Crystal, Case, Theory, Remark, "Segregation energy relative to the equivalent site in bulk CuAl2 (negative if bound), most stable site [eV]"
interstitial N at the Σ5 (310)[001] symmetric tilt grain boundary in θ-CuAl2, 1.1 solute atoms per nm², RPBE, not checked against measurements; may include another fault beside the boundary, -0.17